Calculated properties

Task: estimate the HSE06@PBE result for rock-salt lithium bromide (No. 225).
Answer: theoretical bandgap energy 6.3 eV
In experiments on it, the band gap is 7.95 eV (NaCl structure).

Q: What does GGA-PBE give for the (001) surface plane of ZnSnO₃ (zinc metastannate) (No. 12) (slab thickness = 6.0 Å)?
A: The surface energy σ is 0.6 J/m^2.